Computed values

1. calcium platinum silicide (Ca₃Pt₄Si₂) [C2/m, monoclinic], V_Pt⁰ (3-fold site), 27-atom cell, μi = μi(pure element): PBEsol formation energy 2.29 eV
2. magnesium cobalt copper oxide (MgCoCuO₄) [Imma, orthorhombic], V_O⁰ (4-fold site), 28-atom cell, μi = μi(pure element): PBEsol (remark: doubtful) formation energy 2.65 eV
3. Pt4CuAl7 [R3m], neutral Pt vacancy (site 3 of 4), 48-atom cell, from the pure elements: PBEsol formation energy 3.26 eV
4. Cd5ZnS2Se4 [P31m], neutral S-on-Cd antisite (next to 1 S and 3 Se), 36-atom cell, from the pure elements: WC (remark: doubtful: it includes the strain energy of another functional's geometry) formation energy 3.26 eV
5. Hg7Se3Te4 [Cm], neutral Hg vacancy (site 4 of 7), 42-atom cell, from the pure elements: r2SCAN formation energy 1.54 eV
6. WMo₃Se₆Te₂ [Imm2, orthorhombic], V_Se⁰ (site 2 of 3), 24-atom cell, μi = μi(pure element): optB88-vdW (remark: doubtful: it includes the strain energy of another functional's geometry) formation energy 3.10 eV
7. gallium aluminum phosphide (GaAlP₂) [P3m1, trigonal], Hᵢ⁰, 36-atom cell, μi = μi(pure element): PBEsol+D3 (remark: doubtful: it includes the strain energy of another functional's geometry) formation energy 1.77 eV
8. Zn₄S₂SeTe [Pmm2, orthorhombic], S_Te⁰, 32-atom cell, μi = μi(pure element): HSE06 (remark: doubtful: it includes the strain energy of another functional's geometry) formation energy -0.91 eV
9. niobium gallium nitride (Nb₂GaN) [P6₃/mmc, hexagonal], Bᵢ⁰, 32-atom cell, μi = μi(pure element): SevenNet-l3i5 (machine-learned potential) formation energy 0.18 eV
10. TiCoAgAl intermetallic [P4mm, tetragonal], Al_Ag⁰, 32-atom cell, μi = μi(pure element): PET-OMat-S (machine-learned potential) formation energy -0.27 eV
11. TaAu₄ intermetallic [C2/m, monoclinic], V_Au⁰ (site 2 of 2), Au-rich case, periodic cell with 30 atoms: r2SCAN+SOC (remark: doubtful: it includes the strain energy of another functional's geometry) formation energy 0.62 eV
12. Mo3VS5Se3 [Pm], neutral Mo vacancy (site 1 of 3), 24-atom cell, from the pure elements: rVV10 formation energy 4.79 eV
13. strontium titanium niobium oxide (SrTi₂Nb₂O₆) [P4/mmm, tetragonal], V_O⁰ (4-fold site), 33-atom cell, μi = μi(pure element): HSE06 (remark: doubtful: it includes the strain energy of another functional's geometry) formation energy 6.37 eV
14. Sr₂Pt₄Zn₃In intermetallic [P4̄m2, tetragonal], Sr_Pt⁰ (site 1 of 3), 30-atom cell, μi = μi(pure element): r2SCAN+SOC (remark: doubtful: it includes the strain energy of another functional's geometry) formation energy 2.28 eV
15. Mg3CdZn2Se6 [Cm], neutral F interstitial, 36-atom cell, from the pure elements: LDA (remark: doubtful: it includes the strain energy of another functional's geometry) formation energy -2.85 eV
16. niobium tungsten titanium oxide (NbWTi₂O₈) [Cmm2, orthorhombic], V_Ti⁰ (site 2 of 2), 24-atom cell, μi = μi(pure element): HSE06 (remark: doubtful: it includes the strain energy of another functional's geometry) formation energy 3.73 eV
17. Hf₂FeIr intermetallic [P4/mmm, tetragonal], V_Fe⁰, 32-atom cell, μi = μi(pure element): PBEsol formation energy 0.83 eV
18. Ca₃Y intermetallic [P4/nmm, tetragonal], V_Ca⁰ (site 1 of 3), Ca-rich case, periodic cell with 32 atoms: r2SCAN+SOC (remark: doubtful: it includes the strain energy of another functional's geometry) formation energy 1.32 eV
19. La₈As₄PSe₃ [R3̄m, rhombohedral], V_As⁰ (site 1 of 2), 32-atom cell, μi = μi(pure element): r2SCAN formation energy 4.33 eV
20. Si₅C₂Sn₃ [Cm, monoclinic], V_Si⁰ (next to 3 C), 30-atom cell, μi = μi(pure element): r2SCAN formation energy 3.64 eV
21. GaBPAs [R3m], neutral B-on-As antisite, under -1.2% of biaxial strain in the (0001) plane (on the ordered crystal's own axes), 28-atom cell, from the pure elements: HSE06 (remark: doubtful: it includes the strain energy of another functional's geometry) formation energy 3.40 eV
22. barium gold gallium silicide (BaAu₂GaSi) [P4/nmm, tetragonal], V_Ba⁰, 30-atom cell, μi = μi(pure element): OFR2 (remark: doubtful: it includes the strain energy of another functional's geometry) formation energy 3.73 eV
23. Hf2Rh6C [Fm-3m], neutral C vacancy, 36-atom cell, from the pure elements: MACE-MPA-0 (machine-learned potential) formation energy 0.06 eV
24. Pb4Sn3S4Se3 [Cm], neutral Sn vacancy (site 3 of 3), 42-atom cell, from the pure elements: r2SCAN+SOC (remark: doubtful: it includes the strain energy of another functional's geometry) formation energy 0.76 eV
25. barium manganese cobalt oxide (Ba₃Mn₂CoO₉) [R3m, rhombohedral], V_Ba⁰ (site 2 of 3), 30-atom cell, μi = μi(pure element): MS-B86bl (remark: doubtful: it includes the strain energy of another functional's geometry) formation energy 7.80 eV
26. Pb₃Cd₃S₄Se₂ [Cm, monoclinic], S_Se⁰ (next to 3 Cd and 1 Pb), 36-atom cell, μi = μi(pure element): LDA formation energy -0.30 eV
27. Zr4Au3In [P4/mmm], neutral In-on-Zr antisite, 32-atom cell, from the pure elements: LDA (remark: doubtful: it includes the strain energy of another functional's geometry) formation energy 0.40 eV
28. Zr₇TaC₄N₄ [Pm, monoclinic], Oᵢ⁰, 32-atom cell, μi = μi(pure element): TM (remark: doubtful: it includes the strain energy of another functional's geometry) formation energy -0.36 eV
29. CaIn₂Bi intermetallic [P4/mmm, tetragonal], In_Ca⁰, 32-atom cell, μi = μi(pure element): HSE06 (remark: doubtful: it includes the strain energy of another functional's geometry) formation energy 1.97 eV
30. Ca₂ZnGa₃Al₄ intermetallic [P4̄m2, tetragonal], Gaᵢ⁰, 30-atom cell, μi = μi(pure element): LDA (remark: doubtful: it includes the strain energy of another functional's geometry) formation energy 1.58 eV
31. Ca₈AuBi₅ intermetallic [I4̄, tetragonal], Bi_Ca⁰ (site 2 of 2), 28-atom cell, μi = μi(pure element): PBEsol formation energy 1.95 eV
32. Ba₂Zn₂AsSbF₂ [P4mm, tetragonal], V_Sb⁰, 32-atom cell, μi = μi(pure element): LDA (remark: doubtful: it includes the strain energy of another functional's geometry) formation energy 2.30 eV